r²SCAN run on titanium monosilicide (TiSi) (Pnma), aluminum diffusion via vacancies, on the Si site, paired with a V_Si, axes b < c < a finished: Bader charge on Al in the most stable configuration = 0.28 e, Al magnetic moment in the lowest-energy configuration = 0 Bohr magnetons, ΔV_rel (ground state) = 0.5 Å³, minimum Al-Si distance in the ground state = 2.42 Å, minimum Al-Ti distance in the ground state = 2.62 Å